Simulation summary

When H interstitial in the interfacial region of Al₂O₃ on As-terminated (001) GaAs (7.3 Å into the GaAs from interface 2, the lower As-terminated (001) face of GaAs against Al2O3, bonded to 1 As + 1 Ga at charge +1, bonded to 1 Ga at charge -1) is calculated with HISS (remark: one site in one model; its depth differs with its charge; the same calculation in HSE06 missed its lab check), the trap energy ET − EV for the +1/-1 transition, with respect to the GaAs valence band is 1.07 eV.